Simulation summary

In<sub>2</sub>O<sub>3</sub>:Sc (Ia-3, [Sc] = 4.8×10²⁰ cm⁻³, 1.56% of In sites), neutral dopant in a periodic supercell, site coordinated by 6 O, undoped r2SCAN lattice parameters, site symmetry 2, without SOC by DFT (r2SCAN) (remark: not checked against measurements; another form is close in energy, and other methods may prefer it) → conduction band velocity normalized to the undoped band's at the level one electron per dopant would reach (corrected for the dopant array's band folding) 0.99, spectral weight of the unfolded conduction band at the hypothetical E<sub>F</sub> for n = N<sub>dopant</sub> 99 %, contribution of scandium orbitals to the conduction band at the hypothetical Fermi surface for one electron per dopant 0.2 %, CB weight on replaced host atom (undoped, at E<sub>F</sub> for n = N<sub>dopant</sub>) 0.9 %
greenockite (cadmium(II) sulfide), Au<sub>Cd</sub> defect by DD-RSH-CAM (remark: spin-orbit coupling matters here, and is left out; less sure for a partly filled d or f shell; a lower state may be missing; this method missed its lab check) → (2+/0) thermodynamic transition level above the valence band edge 0.56 eV, (2+/0) thermodynamic transition level below the conduction band edge 2.25 eV, (0/−) thermodynamic transition level above the valence band edge 1.23 eV, (0/−) thermodynamic transition level below the conduction band edge 1.58 eV
2H-CdSe (P6₃mc) doped with Al at 6.25% of the Cd sites (1.1×10²¹ Al per cm³), periodically repeated neutral impurity, at the pure host's r2SCAN+rVV10 lattice constants, SOC not included by TASK on r²SCAN geometries (remark: not checked against measurements) → E<sub>F</sub> − E<sub>C</sub> (rigid-band approximation, undoped host at the same electron concentration) 1.351 eV, DOS at the Fermi level in the rigid-band approximation (undoped host, same electron density) 2.2e+21 per eV per cm³
CCHCHCHCHC adsorbed on the Al/Ru termination of RuAl(110) by optB88-vdW//rev-vdW-DF2 (remark: the same calculation in rev-vdW-DF2 missed its lab check) → ΔE<sub>form</sub> (ref. CH<sub>4</sub>(g) and H<sub>2</sub>(g)) 6.04 eV